Simulation summary

- WMoSe2Te2 (P3m1, no. 156), +1.5% uniaxial strain along [11-20]: RPBE (remark: doubtful) electron band mass 0.58 m0
- ZrNb2N3 (Immm, no. 71), +1.2% biaxial strain in the (100) plane: PBE average volume per atom 11.4 Å3/atom
- HfTiSSe3 (P3m1): PBE electronic DOS in a window of about ±0.4 eV centered on the Fermi energy 0.224 states/eV per atom
- RuCo5 (C2/m, no. 12), -3% biaxial strain in the (100) plane, other dimensions held: PBEsol electronic DOS in a window of about ±0.2 eV centered on the Fermi energy 1.519 states/eV per atom, spin polarisation near the Fermi level -15.21 %, largest local spin magnetic moment μ_spin 1.367 Bohr magnetons, strain energy 37.80 meV per atom, mean biaxial stress (tension positive) -19.95 GPa
- rock salt SrTe, +2.4% uniaxial strain along [001]: PBE strain energy 4.333 meV per atom, uniaxial normal stress (compression negative) 1.490 GPa
- GeSiCSn (R3m, no. 160): rev-vdW-DF2 a-axis length 3.350 Å, lattice parameter c 45.34 Å, ρ 5.234 g/cm3, mean distance to the closest neighbouring atom 2.205 Å
- TiO2 (P3221, no. 154), +1.6% biaxial strain in the (0001) plane: PBE strain perpendicular to the (0001) plane -2.120 %
- Mg2Cu3Ag (R-3m, no. 166): PBE E_f -0.09 eV atom⁻¹
- HfVCSi (R3m, no. 160): SevenNet-l3i5 (machine-learned potential) (remark: doubtful: it relaxed to a cell whose proportions differ from the given one's by over 8%) bulk modulus B0 199 GPa
- LiGaO2 (P41212, no. 92), on the lattice of LiAlO2: mBJ electron band mass 0.52 m0
- ReMoO6 (Cmmm, no. 65), +1.5% biaxial strain in the (100) plane: PBE longest Mo bond length in the first coordination shell 1.954 Å, strain perpendicular to the (100) plane -0.463 %
- WS2, 2D slab: rev-vdW-DF2 E_vac − E_VBM 5.85 eV